- CaTa$_2$O$_6$ [No. 12]: GGA-PBEsol (remark: doubtful) directionally averaged hole effective mass (harmonic mean) 1.339 m0
- VOBr$_2$ [No. 71], (110)-layered antiferromagnetic order: LDA computed band gap E$_g$ 0.00 eV
- Na2MgC2O6 [R-3]: GGA-PBEsol (remark: doubtful) directionally averaged hole effective mass (harmonic mean) 6.436 m0
- Mg6SeS2Te3 [P31m], +1% biaxial strain in the (0001) plane: r²SCAN+D4 effective mass of electrons 0.25 m0
- Fe5MnNi6 [Immm]: GGA-PBEsol computed band gap E$_g$ 0.00 eV
- Y3AlTe6 [R-3], at 2 GPa: HSE computed smallest direct gap 1.667 eV
- Zr$_2$TiWSi$_4$ [No. 6], under biaxial strain of +1.5% in the (001) plane: rev-vdW-DF2 mean density of states in a window of roughly ±0.2 eV centred on E$_F$ 0.567 states/eV per atom
- PbAg$_2$SnS$_4$ [No. 23]: AM05 (remark: doubtful: it relaxed to a cell whose proportions differ from the given one's by over 8%) mean atomic volume 23.4 Å³ per atom
- cotunnite HfO$_2$: LDA computed band gap E$_g$ 3.32 eV [experiment: HfO2 (phase not stated): band gap 5.65 eV (indirect)]
- C$_4$H$_{12}$Br$_6$O$_4$Ta$_2$ [No. 2]: r²SCAN+D3(BJ) (remark: doubtful) directionally averaged hole effective mass (harmonic mean) 5.615 m0
- MgIr$_2$Ga$_2$ [No. 127]: SCAN mean density of states in a window of roughly ±0.2 eV centred on E$_F$ 0.237 states/eV per atom
- Hf$_3$NbC$_3$N [No. 38]: GGA-PBEsol formation energy from the elements -1.19 eV atom⁻¹
- C10H18 [P21/c], at 1 GPa: r²SCAN+D3(BJ) directionally averaged hole effective mass (harmonic mean) 2.093 m0
- CuPd5Cd2 [I4/mmm], on the lattice of AgPd5Cd2: LDA mean density of states in a window of roughly ±0.2 eV centred on E$_F$ 0.658 states/eV per atom
- SrCaTe$_4$ [No. 125], uniaxial strain ε = -0.8% along [110]: LDA computed band gap E$_g$ 0.00 eV
- Hf4CdGaN2 [P-6m2]: WC (remark: doubtful: it includes the strain energy of another functional's geometry) formation energy from the elements -1.26 eV atom⁻¹